First-principles data

r2SCAN+rVV10 run on OH-terminated amorphous Al₂O₃ (7.2 OH nm⁻²), bis(2,4-dimethylpentadienyl)ruthenium adsorbed, 2.22 nm² cell (remark: not checked against measurements; one patch of a glass that a learned potential made; the slab has a lower form) finished: molecular E_ads, negative for exothermic adsorption = -1.16 eV
r2SCAN+rVV10 run on bare Cu(111) slab, Mo(C6H6)2 adsorbed, 0.88 nm² cell (remark: a structure isn't fully relaxed) finished: molecular E_ads, negative for exothermic adsorption = -1.08 eV
r2SCAN+rVV10 run on bare Mo(110) slab, MoCl5 adsorbed on a full inhibitor layer of phenylphosphonic acid (bound by PhPO3H2 → PC6H6O3* + ½ H2; 2.0 per nm²), less one molecule per cell,, 1.54 nm² cell (remark: not checked against measurements) finished: molecular E_ads, negative for exothermic adsorption = -7.26 eV
rev-vdW-DF2//r2SCAN+rVV10 run on OH-terminated amorphous SiO₂ (4.1 OH nm⁻²), bis(1-dimethylamino-2-propoxo)nickel adsorbed on a full inhibitor layer of (dimethylamino)trimethylsilane (bound by SiMe3(NMe2) + H* → SiC3H9* + C2H7N; 2.8 per nm²), less one molecule per cell,, 1.45 nm² cell (remark: not checked against measurements; one patch of a glass that a learned potential made; the slab has a lower form) finished: molecular E_ads, negative for exothermic adsorption = -0.79 eV
rev-vdW-DF2//r2SCAN+rVV10 run on bare W(110) slab, tetrakis(dimethylamido)hafnium adsorbed on a full inhibitor layer of CF3C2H4SH (bound by CF3C2H4SH → C3H4SF3* + ½ H2; 6.1 per nm²), less one molecule per cell,, 1.48 nm² cell (remark: not checked against measurements; the reference layer relaxed to a lower form) finished: molecular E_ads, negative for exothermic adsorption = -0.49 eV
rev-vdW-DF2//r2SCAN+rVV10 run on O-precovered Ru(0001) (θ = 0.25 ML, hcp hollows, 2×2 structure), HfCl4 adsorbed on a full inhibitor layer of aniline (bound by aniline → C6H6N* + ½ H2; 4.0 per nm²), 1.76 nm² cell (remark: not checked against measurements) finished: molecular E_ads, negative for exothermic adsorption = -0.32 eV
rev-vdW-DF2//r2SCAN+rVV10 run on clean TiN(100), Mo(CO)6 adsorbed on a full inhibitor layer of bis(dimethylamino)dimethylsilane (bound by SiMe2(NMe2)2 → SiC4H12N* + C2H6N*; 1.1 per nm²), 1.78 nm² cell (remark: not checked against measurements) finished: molecular E_ads, negative for exothermic adsorption = -0.43 eV
ωB97M-V//r2SCAN+rVV10 run on bare amorphous HfO2, MoF6 adsorbed, 1.19 nm² cell (remark: not checked against measurements; a lower, reacted state exists; includes a rearrangement of the surface; one patch of a glass that a learned potential made) finished: molecular E_ads, negative for exothermic adsorption = -3.12 eV
ωB97M-V//r2SCAN+rVV10 run on amorphous Si3N4 with 4.3 NH2 and 4.3 NH per nm², carrying the product of N-H* + Ru(acac)2(CO)2 → N-Ru(acac)(CO)2* + Hacac, H2 adsorbed, 2.33 nm² cell (remark: not checked against measurements; one patch of a glass that a learned potential made; the precursor's own reaction is doubtful; the slab has a lower form) finished: molecular E_ads, negative for exothermic adsorption = -0.63 eV
rev-vdW-DF2//r2SCAN+rVV10 run on bare Pt(111), H2 adsorbed on a full inhibitor layer of butanethiol (bound by BuSH → C4H9S* + ½ H2; 5.4 per nm²), 1.67 nm² cell (remark: r2SCAN+rVV10 missed its lab check on layers' densities and losses; the reference surface relaxed to a lower form) finished: molecular E_ads, negative for exothermic adsorption = -0.04 eV
HSE06-D3(BJ)//r2SCAN+rVV10 run on OH-terminated amorphous InGaZnO₄ (6.9 OH nm⁻²), tricarbonyl(trimethylenemethane)ruthenium adsorbed on a full inhibitor layer of aniline (bound by aniline + OH* → C6H6N* + H2O; 4.3 per nm²), 1.16 nm² cell (remark: not checked against measurements; one patch of a glass that a learned potential made; the slab has a lower form) finished: molecular E_ads, negative for exothermic adsorption = -0.56 eV
rev-vdW-DF2//r2SCAN+rVV10 run on bare Rh(111) slab, bis(ethylcyclopentadienyl)ruthenium adsorbed on a full inhibitor layer of butanethiol (bound by BuSH → C4H9S* + ½ H2; 7.0 per nm²), 0.99 nm² cell (remark: not checked against measurements; its electronic state is in doubt; r2SCAN+rVV10's magnetism here may be an artefact) finished: molecular E_ads, negative for exothermic adsorption = -0.53 eV